{"formula": "the reactant complex of the gas-phase protolysis WO(NH2)F3 + NH3 → WO(NH2)2F2 + HF", "case": "singlet", "xc": "r²SCAN-D4//ωB97X-D3(BJ)", "remark": "not checked against measurements", "enthalpy at 298 K relative to the separated reactants [kJ/mol]": -94.3}
{"formula": "MoO2Br2···Si(NH2)(OSiH3)3 precursor complex en route to MoO(OSi(OSiH3)3)(NH2)Br2 in the gas phase", "case": "singlet; second reactant: a molecular model of an amino group on oxide; surface modeled: silicon oxynitride", "xc": "PBE0-D3(BJ)//ωB97X-D3(BJ)", "remark": "not checked against measurements", "enthalpy at 298 K relative to the separated reactants [kJ/mol]": -76.8}
{"formula": "entrance-channel complex of the gas-phase W(OH)2F4 + H2O → W(OH)3F3 + HF protolysis", "case": "calculated as a singlet", "xc": "ωB97M-V//ωB97X-D3(BJ)", "remark": "not checked against measurements", "enthalpy at 298 K relative to the separated reactants [kJ/mol]": -44.0}
{"formula": "entrance-channel complex of the gas-phase Si(OCH3)3(OH) + H2O → Si(OCH3)2(OH)2 + CH3OH protolysis", "case": "calculated as a singlet", "xc": "r²SCAN-D4//ωB97X-D3(BJ)", "remark": "not checked against measurements", "enthalpy at 298 K relative to the separated reactants [kJ/mol]": -33.1}
{"formula": "gas-phase ReF6···TiCl4 adduct formed prior to ligand exchange to ReClF5 and TiCl3F", "case": "multiplicity = 2", "xc": "ωB97M-V//ωB97X-D3(BJ)", "remark": "not checked against measurements; strong spin-orbit coupling is left out", "enthalpy at 298 K relative to the separated reactants [kJ/mol]": -8.8}
{"formula": "entrance-channel complex of the gas-phase Rh(NH2)2Cl + NH3 → Rh(NH2)3 + HCl protolysis", "case": "calculated as a singlet", "xc": "r²SCAN-D4//ωB97X-D3(BJ)", "remark": "not checked against measurements", "enthalpy at 298 K relative to the separated reactants [kJ/mol]": -58.9}
{"formula": "the reactant complex of the gas-phase oxygen transfer Cu(hfac) + N2O → CuO(hfac) + N2", "case": "singlet; hfac: hexafluoroacetylacetonate", "xc": "PBE0-D3(BJ)//ωB97X-D3(BJ)", "remark": "not checked against measurements", "enthalpy at 298 K relative to the separated reactants [kJ/mol]": -77.1}
{"formula": "reactant-complex minimum on the gas-phase potential energy surface for the silylation RuF5 + Si2Cl6 → Ru(SiCl3)F4 + SiCl3F", "case": "multiplicity = 4", "xc": "r²SCAN-D4//ωB97X-D3(BJ)", "remark": "not checked against measurements", "enthalpy at 298 K relative to the separated reactants [kJ/mol]": -79.7}
{"formula": "entrance-channel complex of the gas-phase WBr2F3 + HF → WBrF4 + HBr protolysis", "case": "multiplicity = 2", "xc": "r²SCAN-D4//ωB97X-D3(BJ)", "remark": "not checked against measurements; strong spin-orbit coupling is left out", "enthalpy at 298 K relative to the separated reactants [kJ/mol]": -49.1}
{"formula": "reactant complex of the gas-phase protolysis Al(CH3CH(CH3)O)(CH3)2 + CH3OH → Al(CH3O)(CH3)2 + CH3CH(CH3)OH", "case": "calculated as a singlet", "xc": "r²SCAN-D4//ωB97X-D3(BJ)", "remark": "not checked against measurements", "enthalpy at 298 K relative to the separated reactants [kJ/mol]": -85.7}
{"formula": "the reactant complex of the gas-phase ligand exchange Ti(C2H5)Cl3 + Zn(C2H5)2 → Ti(C2H5)2Cl2 + Zn(C2H5)Cl", "case": "singlet", "xc": "PBE0-D3(BJ)//ωB97X-D3(BJ)", "remark": "not checked against measurements", "enthalpy at 298 K relative to the separated reactants [kJ/mol]": -6.3}
{"formula": "entrance-channel complex of the gas-phase SnClF + HF → SnF2 + HCl protolysis", "case": "calculated as a singlet", "xc": "r²SCAN-D4//ωB97X-D3(BJ)", "remark": "not checked against measurements", "enthalpy at 298 K relative to the separated reactants [kJ/mol]": -40.5}